First-principles data

Th4GeTe4 [C2/m, #12]; r2SCAN+rVV10; formation energy -1.30 eV per atom
BiOsSe [P21/c, #14]; r²SCAN; formation energy -0.04 eV per atom
RbVOCl4 [C2, #5]; r2SCAN+rVV10; formation energy -1.90 eV per atom
BaAgCuS2 [Cmme, #67]; r²SCAN; formation energy -1.07 eV per atom
Sr2Ca(BO3)2 [R-3m, #166]; r²SCAN; formation energy -3.08 eV per atom
HfAgAu6 [C2/m]; r²SCAN; formation energy -0.27 eV per atom
C16H12HgN6O4 [P-1, #2]; r2SCAN+rVV10; formation energy -0.01 eV per atom
WRu3 [P63/mmc, #194]; r²SCAN; formation energy -0.05 eV per atom
Cu2MnGe [P4/mmm, #123]; r²SCAN; formation energy -0.08 eV per atom
Ca6PdGe2 [P-62m, #189]; r²SCAN; formation energy -0.56 eV per atom
CoRh3 [Pm-3m, #221]; r²SCAN; formation energy 0.02 eV per atom
Pd2Pt12B5 [C2/m]; r²SCAN; formation energy -0.20 eV per atom
BaCoRuP2 [I-4m2, #119]; r²SCAN; formation energy -0.96 eV per atom
Eu2ScMoO6 [P21/c]; r2SCAN+U; formation energy -3.19 eV per atom
Sc2Rh2Ga [Immm, #71]; r²SCAN; formation energy -0.93 eV per atom
(NH4)2PO3F [Pna21, #33]; r2SCAN+rVV10; formation energy -1.19 eV per atom